Simulation summary

We ran r²SCAN+rVV10 on the reaction MoCl5 → MoCl4* + Cl* on a-HfO₂ with a surface OH coverage of 6.7 per nm² (1.19 nm² periodic slab model) (remark: not checked against measurements; one patch of a glass that a learned potential made; other bonds change too) and found that its reaction energy to the adsorbed products, relative to the separated reactants is -3.57 eV.
When the bond-breaking step Si₂H₆* → SiH₃SiH₂* + hydrogen adatom on molybdenum (110) with a preadsorbed N(CH₃)₂ density of 4.5 nm⁻² (periodic surface cell of 1.12 square nanometres) is calculated with RPBE//rev-vdW-DF2 (remark: not checked against measurements; it may split as it lands; the layer rearranges into a higher form than its reference, and a lower one may exist; an adsorbed state may be short-lived), the ΔE of reaction with adsorbates at infinite separation is -1.01 eV.
When the bond scission of adsorbed CH₂NC that gives CHNC* and H* on ruthenium (0001) is calculated with r²SCAN+rVV10//rev-vdW-DF2 (remark: not checked against measurements), the ΔE of reaction with adsorbates at infinite separation is -0.27 eV.
When W(CH₃)* → W(CH₂)* + H* on the Si-terminated tetragonal WSi₂(112) surface is calculated with RPBE//rev-vdW-DF2 (remark: this method puts whole depositions too far uphill), the ΔE of reaction with adsorbates at infinite separation is 0.12 eV.
We ran optB88-vdW//rev-vdW-DF2 on the reaction Ir(CH2CHCHCH2)(Cp)* + O* → Ir(cyclo[CCHCHCHCH])(CH2CHCHCH2)* + OH* on Ir(211) (remark: this method puts whole depositions too far uphill) and found that its ΔE of reaction with adsorbates at infinite separation is -1.53 eV.
When HN(CH₃)₂* -> N(CH₃)₂* + H* on IrSi(011) with Si termination, in the b < a < c setting is calculated with optB88-vdW//rev-vdW-DF2 (remark: not checked against measurements), the ΔE of reaction with adsorbates at infinite separation is 0.21 eV.
We ran optB88-vdW//rev-vdW-DF2 on RhH(PF₃)* → RhH* + PF₃* on Al/Rh-terminated RhAl(110) (remark: this method puts whole depositions too far uphill) and found that its ΔE of reaction with adsorbates at infinite separation is 0.31 eV.
We ran r²SCAN+rVV10//rev-vdW-DF2 on the dissociation of adsorbed NH₂NH into adsorbed NHNH and H on F-precovered Rh(111) (11.9 F atoms per nm²) (periodic surface cell of 1.01 square nanometres) (remark: not checked against measurements; the slab's lower magnetic state isn't used) and found that its ΔE of reaction with adsorbates at infinite separation is 1.30 eV.
When SiH₃* dissociation to SiH₂* + H* over the hexagonal MoSi₂(10-11) surface with Si termination is calculated with rev-vdW-DF2 (remark: not checked against measurements), the ΔE of reaction with adsorbates at infinite separation is -0.45 eV.
We ran optB88-vdW//rev-vdW-DF2 on the step in which adsorbed CH₃CN and adsorbed O react to give adsorbed CH₂CN and adsorbed OH on Cu(111) (remark: not checked against measurements) and found that its ΔE of reaction with adsorbates at infinite separation is 0.02 eV.
We ran rev-vdW-DF2 on the reaction CH3CHCH2* → CH2CHCH2* + H* on Al/Ni-terminated NiAl(110) (remark: not checked against measurements) and found that its ΔE of reaction with adsorbates at infinite separation is 0.17 eV.
We ran rev-vdW-DF2 on the reaction CHC* → C2* + H* on Al/Ir-terminated IrAl(110) (remark: not checked against measurements) and found that its ΔE of reaction with adsorbates at infinite separation is 0.00 eV.